Sr2HfMoO6 (Fm-3m) (on the lattice of Ba2HfMoO6) was studied in rMS-RPBEl, where its spin polarization P close to the Fermi level equals 99.98 % and its largest on-site spin moment equals 1.624 μ_B. Within LDA, Na2ScAsSe2S2 (P2/m) (on the lattice of Na2ScSbSe2S2) is found to have a m<sub>e</sub>* of 0.24 mₑ. Within TASK, KSrP (P4/nmm) is found to have an orientationally averaged effective hole mass (harmonic average) of 1.244 mₑ and a median optical transition energy of 5.670 eV. fluorite-type PtAl<sub>2</sub> (No. 225) was studied in r²SCAN, where its compression modulus equals 143 GPa.